Computed values

[HSE06//r2SCAN+rVV10] individual manganese adatom on the surface of monolayer 1T-ZrS2 (remark: the same calculation in r2SCAN+rVV10 missed its lab check on barriers; the program warned about an electronic state; may depend on the cell and k-mesh): adatom migration barrier for hopping in the most favourable direction = 0.595 eV
[harmonic transition-state theory on r2SCAN+rVV10//rev-vdW-DF2] reaction Ir(MeCp)(cod)* + H* → Ir(cod)* + MeCpH* on Ir(211), MeCpH: 1-methylcyclopentadiene, cod: 1,5-cyclooctadiene (remark: the same calculation in rev-vdW-DF2 missed its lab check on barriers; an adsorbate's ring lies on the surface, and has nearly left its metal; a much lower path may exist): log10 of the forward rate constant in site⁻¹ s⁻¹ at 200 °C and unit coverages = -3.1, log10 of the forward rate constant in site⁻¹ s⁻¹ at 300 °C and unit coverages = -0.2, log10 of the forward rate constant in site⁻¹ s⁻¹ at 400 °C and unit coverages = 1.9
[r2SCAN+rVV10] In4AsP3 (#215), bismuth dopant on a phosphorus site (BiP), chemically ordered alloy: Bader charge of the Bi atom in charge state 0 = -0.53 e
[DFT-PBEsol] Mo self-diffusion in bulk bcc Mo (remark: the same calculation in r2SCAN missed its lab check): migration barrier of the Mo self-interstitial = 0.03 eV
[HSE06 ΔSCF on r2SCAN geometries] In-Ga-O in the amorphous phase (In:Ga at. ratio 1:5), Ga atom (neighbours O at 1.85, 1.92, 1.92 and 2.04 Å; H at 1.71 Å; nearest metal Ga at 2.91 Å; 1.71 Å from the defect) at interstitial H (charge -1; as H on metal; nearest metals Ga at 1.7 Å, In at 1.8 Å, Ga at 2.3 Å, In at 2.8 Å and Ga at 3.6 Å) (remark: not checked against measurements; a learned potential made the glass; usually not the lowest form at this charge; without the cell's charged background, about 0.2 eV higher per unit of positive charge): XPS chemical shift ΔEb of the Ga 2p level relative to its mean in the defect-free film = 0.26 eV
[PBEsol ΔSCF on r2SCAN+rVV10 geometries] clean Co(0001), surface Co atom (bonded to 9 Co, and to Sn of the adsorbate; level with the adsorbate-free surface's top heavy atom; one of 2 alike) beside reacted SnCl4 (split into Sn (on Co) and 4 × Cl (on Co)), surface concentration Γ = 1.19 nm⁻² (remark: its lab check passed, but had no case like this; its calibration, in a metal, may not carry over; other products may be lower; about the mean of a spin-split line): Co 2p3/2 binding energy (referenced to the Fermi level, calibrated to one measured line) = 778.20 eV
[LC-ωPBE-D3(BJ)/SMD//B3LYP-D4] Si(SiH3)2F-SiH3 + ClO⁻ reaction in water (Si–Si bond oxidation, silicon cluster model), stepwise oxidative pathway, 1 M etchant, 3 added explicit waters (remark: this method missed its lab check): G_rel of the reactant complex (RC) at 25 °C, with the infinitely separated reactants set to zero = 37.4 kJ/mol, free energy of the adduct intermediate relative to the isolated reactants at 25 °C = 7.6 kJ/mol, Gibbs energy of the second transition state relative to the separated reactants (Si-O forms, Si-Si breaks and O-Cl breaks, 25 °C) = 57.5 kJ/mol, product-complex free energy at 25 °C, referenced to the free reactants = -475.5 kJ/mol
[r2SCAN+rVV10] OH-terminated α-Al2O3(0001) with 15.3 bridging OH nm⁻², band of the bend of OH bonded to two Al (the 4th highest in wavenumber of 4 such; one mode per cell) at the reacting site after the step O-H* + MoOCl4 → O-MoOCl3* + HCl, computational cell 1.4 nm² in area (remark: the product may have lower forms; less sure, as it couples to atoms that were held): participation of the named motion in the band = 69 %
[DFT-r2SCAN] a-In2O3:Cl_i, EF at the CBM, referenced to ½Cl2 (remark: a learned potential made the glass; not checked against measurements): std. dev. of formation energy over sites, q = -1 = 0.39 eV
[DFT-r2SCAN] amorphous indium gallium zinc oxide with an atomic ratio of In:Ga:Zn = 5:1:6, O atom (bonded to 2 In and 2 Ga; 3.89 Å from the defect) at an O vacancy (charge +2; the missing O was bonded to 2 In and 2 Zn; nearest metals Zn at 2.1 Å, In at 2.2 Å, In at 2.6 Å, Zn at 2.8 Å and Zn at 3.1 Å) (remark: such values missed their lab check; a learned potential made the glass): ¹⁷O C_Q = 2.73 MHz, ηQ = 0.16
[B3LYP-D4/C-PCM] third transition state in the aqueous cleavage of the Si-O bond of Si(OH)3-OH by water (helped by F⁻), 3 further explicit waters, etchant at 1 mol/L, associative path; at this point: Si-O breaks: r(Si–O_leaving) = 2.217 angstrom, abs(ν_imag) = 124 1/cm
[DFT-r2SCAN] oxygen vacancy close to the interface between amorphous SiO2 and (010) β-Ga2O3, site in the amorphous SiO2 film, 5.8 Å off interface 1, CN = 2 (Si) (remark: one site in one model; includes a wider rearrangement of the stack; not converged with the cell's size; the same calculation in HSE06 missed its lab check): (+2/0) charge transition level above the VBM of β-Ga2O3 = 1.62 eV
[PBEsol ΔSCF on r2SCAN+rVV10 geometries] F-terminated Si(100)-(2×1) (one F per dimer atom), F atom (in C5H2F6O2; bonded to C; F-C 1.34 Å; one of 3 alike) of reacted hexafluoroacetylacetone (enol) (inserted into a surface Si-Si bond), surface concentration Γ = 0.85 nm⁻² (remark: its lab check passed, but had no case like this; other products may be lower): EB(F 1s) (adsorbate-free surface E_vac = 0, calibrated to one experimental line) = 693.06 eV
[RPBE ΔSCF on r2SCAN+rVV10 geometries] bare TiN(100), N atom (in H6NSi2; bonded to 2 Si, and to Ti of the surface) of the adsorbed product of the step SiH3(NSi2H6) → SiH3* + NSi2H6*, coverage 0.86 per nm² (remark: its lab check passed, but had no case like this; the program warned about the relaxation's electronic state; the product may have lower forms): N 1s binding energy (referenced to the Fermi level, calibrated to one measured line) = 397.68 eV, ΔEB(N 1s) relative to the substrate line = 0.47 eV
[LAK on r2SCAN geometries] amorphous In-Zn oxide (In:Zn = 1:2), Zn atom (bonded to 5 O; 2.69 Å from the defect) at interstitial H (charge -1; as H on metal; nearest metals Zn at 1.7 Å, Zn at 1.7 Å, Zn at 2.6 Å, Zn at 2.7 Å and Zn at 2.9 Å) (remark: such values missed their lab check; a learned potential made the glass; usually not the lowest form at this charge; includes a lasting rearrangement of the glass): ⁶⁷Zn C_Q = -26.9 MHz
[HSE06 on r2SCAN geometries] SiGe (F-43m) at a substitutional V doping level of 7.3×10²⁰ cm⁻³ (Si-site dopant fraction x = 3.12%), ordered alloy, neutral dopants in a periodic supercell, undoped r2SCAN lattice parameters, without SOC (remark: not checked against measurements): scattering potential of the dopant for valence band holes (product of cell volume and r.m.s. matrix element, wave vector change 0.57 Å⁻¹, 0.34 eV from the band edge) = 78 eV Å³
[r2SCAN+rVV10] bare InP(110), etch step *In + *PH2 + HF(g) → *In-F + PH3(g) (HF turning PH2 into PH3; once the site has reacted with 2 HF), 1.47 nm² cell (remark: the saddle covers only a later part of the step): In-F distance at the transition state (a bond that the reaction forms) = 2.50 Å, P-H distance at the transition state (a bond that the reaction forms) = 2.27 Å, fluorine–hydrogen separation in the transition state for the bond that breaks = 0.95 angstrom, P-In distance at the TS (shorter of the two bonds cleaved) = 2.60 angstrom, P···In distance in the TS, longer of the two bonds that break = 3.20 angstrom
[DFT-HSE06] hafnium(IV) oxide (#29), lanthanum dopant on a hafnium site (LaHf), charge 0, spin 1/2, about C1 symmetry, nucleus: Hf with 7 O at 2.02 to 2.25 Å, 2.1 Å from the atom with the most spin, mean of 2 alike (remark: a lower, rearranged state exists; the electron may be partly the host's own; the isotropic part lacks core polarization): smallest-magnitude principal value of the ¹⁷⁷Hf hyperfine tensor = -23.0 MHz, hafnium-177 hyperfine interaction tensor eigenvalue with the middle absolute value = -24.5 MHz, ¹⁷⁷Hf HFC principal value Aii (greatest in magnitude) = -26.6 MHz
[DFT-HSE06] 4H-carborundum, defect pair of a fluorine dopant on a carbon site and a titanium dopant on a silicon site (FC–TiSi), lowest formation energy configuration for each q (remark: not checked against measurements): change in defect formation energy at -1.5% volumetric strain under hydrostatic deformation, charge state +1, Fermi level at the VBM = 158 meV, change in defect formation energy at +1.5% volumetric strain under hydrostatic deformation, charge state +1, Fermi level at the VBM = -157 meV, E_form(ε_biax = -2%) − E_form(ε_biax = 0), (001) plane, q = +1, EF = EV = 389 meV, E_form(ε_biax = +2%) − E_form(ε_biax = 0), (001) plane, q = +1, EF = EV = -271 meV, E_form(ε = -1%) − E_form(ε = 0), uniaxial σ ∥ [100], q = +1, EF = EV, lowest-energy orientation = 96 meV, E_form(ε = +1%) − E_form(ε = 0), uniaxial σ ∥ [100], q = +1, EF = EV, lowest-energy orientation = -50 meV
[r2SCAN+rVV10] OH-terminated α-cristobalite SiO2(101) with 4.9 single Si-OH groups per nm², band of the bend of OH bonded to Si (mixed with the Si-O stretch of OH bonded to Si; motion of the slab's own bonds; one mode per cell) at the reacting site before the step O-H* + Ru(EtCp)(dmpd) → O-Ru(EtCp)* + Hdmpd (dmpd = 2,4-dimethylpentadienyl), computational cell 1.6 nm² in area (remark: not checked against measurements): IIR per cell (E ⊥ surface) = 2.2 km/mol
[harmonic transition-state theory on r2SCAN+rVV10//rev-vdW-DF2] the reaction SiH2I2* → SiH2I* + I* on Si-terminated NbSi2(10-12) precovered with 3.9 N(CH3)2 per nm², 1.53 nm² cell (remark: the same calculation in rev-vdW-DF2 missed its lab check on clean surfaces' barriers; the layer rearranges into a higher form than its reference, and a lower one may exist; only an estimate, as no saddle converged): log10 of the reverse rate coefficient in s⁻¹ per surface site at 300 °C, for unit coverages of the reacting species = -3.8
[DFT-r2SCAN] amorphous indium gallium zinc oxide with an atomic ratio of In:Ga:Zn = 2:1:1, Ga atom (neighbours O at 1.88, 1.89, 1.99 and 2.23 Å; H at 1.64 Å; nearest metal Zn at 2.93 Å; 1.64 Å from the defect) at an O vacancy with one H 3.7 Å away (charge -1; as H on metal; the missing O was bonded to 1 In, 1 Ga and 1 Zn; the metals nearest to the vacant site are In at 2.2 Å, In at 2.6 Å, Ga at 3.3 Å, Zn at 3.6 Å and Ga at 3.8 Å) (remark: not checked against measurements; a learned potential made the glass; it may ionize in a larger cell; metals trap two of the electrons, and in HSE06 such forms are almost never as stable as charge +1; includes a lasting rearrangement of the glass; without the cell's charged background, about 0.2 eV higher per unit of positive charge; with the core hole its sign may differ): ΔEB(Ga 1s, initial state) with respect to the pristine-film Ga average = -0.18 eV, initial-state Ga 1s core-level binding energy shift relative to the same atom in the defect-free structure = 0.13 eV
[binary-encounter-Bethe (BEB) theory on G0W0 levels//ωB97X-D3(BJ)] gaseous Y(iPr-fmd)2, name: bis(N,N'-diisopropylformamidinato)yttrium (remark: not checked against measurements): maximum total electron ionization cross section σ_max = 55.3 Å², electron energy E_max at peak ionization cross section = 71 eV
[HSE06 ΔSCF on r2SCAN geometries] Ga-Zn-O in the amorphous phase (Ga:Zn at. ratio 2:1), Ga atom (with a share of the trapped electrons; neighbours O at 1.85, 1.92 and 2.05 Å; nearest metal Zn at 2.43 Å; 1.71 Å from the defect) at an O vacancy (charge 0; the missing O was bonded to 2 Ga and 1 Zn; nearest metals Ga at 1.7 Å, Zn at 1.7 Å, Ga at 2.4 Å, Ga at 3.2 Å and Ga at 3.5 Å) (remark: not checked against measurements; a learned potential made the glass): XPS chemical shift ΔEb of the Ga 2p level relative to its mean in the defect-free film = -0.57 eV
[DFT-HSE06] interstitial H near the interface of HfO2 on Ga-terminated GaAs(001), 0.1 Å into the GaAs from interface 2, the lower cation-terminated (001) face of GaAs against HfO2, bonded to 1 O at charge +1, bonded to 1 Ga + 1 Hf at charge -1 (remark: one site in one model; a metastable level; the H stays a proton, with its electrons on the stack's own atoms; this method missed its lab check; includes rebonding): vertical CTL from q = 0 to q = +1 with respect to the GaAs VBM = 0.26 eV, ionic relaxation energy in charge state +1 after a vertical transition from charge state 0 = 0.92 eV, configuration-coordinate difference ΔQ between the +1 and 0 charge states = 13.6 amu^½ Å
[ωB97X-D3(BJ)] gas-phase formation of MoF4I2 and HF from MoF5I and HI by protonolysis: molar reaction entropy ΔrS at T = 298 K and p = 1 bar = -9.0 J/(mol K), ΣZPE(products) − ΣZPE(reactants) = 5.0 kJ/mol
[harmonic transition-state theory on optB88-vdW//rev-vdW-DF2] CCHCH2O* dissociation to CH2CHC* + O* at the (111) surface of platinum (remark: the same calculation in rev-vdW-DF2 missed its lab check on barriers): base-10 logarithm of the forward reaction rate constant in s⁻¹ at 200 °C = 2.1, base-10 logarithm of the forward reaction rate constant in s⁻¹ at 300 °C = 4.1, base-10 logarithm of the forward reaction rate constant in s⁻¹ at 400 °C = 5.5, log10 of the reverse rate coefficient in s⁻¹ per surface site at 300 °C, for unit coverages of the reacting species = 3.3
[HSE06 on r2SCAN geometries] amorphous indium gallium zinc oxide with an atomic ratio of In:Ga:Zn = 2:1:2, metal atom (of those within 4 Å) whose 1s level changes most at an O vacancy (charge +2) (remark: such values missed their lab check, which had only other elements; a learned potential made the glass; some sites include a lasting rearrangement of the glass): ¹¹⁵In C_Q magnitude (mean of 15 In sites) = 338 MHz, minimum magnitude of the ¹¹⁵In quadrupolar coupling constant C_Q over 15 In sites = 142 MHz, largest absolute ¹¹⁵In quadrupole coupling constant C_Q among 15 sites where the atom is In = 675 MHz, 1σ spread in the magnitude of C_Q(¹¹⁵In) across 15 In sites = 125 MHz, mean absolute ¹¹⁵In NQCC (C_Q) for the 6 sites with 4 O in the first coordination shell = 410 MHz, mean absolute ¹¹⁵In NQCC (C_Q) for the 6 sites with 5 O in the first coordination shell = 313 MHz
[r2SCAN+rVV10//rev-vdW-DF2] HCOO on chd-precovered Ru(10-15) (1.2 chd/nm²), 1.69 nm² cell, chd: 1,3-cyclohexadiene (remark: the same calculation in rev-vdW-DF2 missed its lab check on clean surfaces): ΔE_form with H2O, CH4 and H2 gases as the energy reference = 0.30 eV
[DD-PBE0 on HSE06 geometries] wurtzite ZnO (P63mc), Ag on Zn's site next to interstitial Li, charge +1, spin 1/2, about Cs symmetry, nucleus: O with 1 Li at 1.83 Å, 3 Zn at 1.98 to 2.03 Å and 1 Ag at 2.38 Å, 2.38 Å from the atom with the most spin, mean of 2 alike: ¹⁷O isotropic hyperfine coupling constant = -17.1 MHz, ¹⁷O dipolar hyperfine coupling T (A∥ = a_iso + 2T) = -13.6 MHz, ¹⁷O quadrupole coupling constant = 1.26 MHz, Voronoi spin population of the atom = 0.077 electrons
[HSE06 ΔSCF on r2SCAN+rVV10 geometries] hydroxylated m-ZrO2(-111) at a bridging OH coverage of 4.5 nm⁻², C atom (in C4H13N2OZr; bonded to 3 H and N; one of 4 alike) of the adsorbed product of the step O-Zr(NMe2)3* + H2O → O-Zr(NMe2)2(OH)* + HNMe2 (earlier: Zr(NMe2)4 binds at O-H and loses NMe2 as HNMe2), surface concentration Γ = 0.75 nm⁻² (remark: not checked against measurements; the product may have lower forms): ΔEB(C 1s) referenced to the mean of 8 C atoms bonded to 3 H and N in gas-phase TDMAZ = -0.81 eV
[DFT-PBEsol] iron disilicide (#123), randomly distributed substitutional Si on Fe sites, starting from ferromagnetic order, with defects on 19% of iron positions, or 6.2 out of 100 sites in the crystal (remark: a cell changed shape, which a film might not allow): electronic density of states at the Fermi energy, N(EF) = 0.38 states/(eV atom)